Calculated properties

When Sn$_\text{Nb}$ in Li$_2$BiNbO$_6$ [R$\bar{3}$] (substituted fraction x = 1/4) is calculated with PBEsol, the total magnetization of the cell is 0.980 Bohr magnetons and the largest local magnetic moment (spin contribution) is 0.080 Bohr magnetons.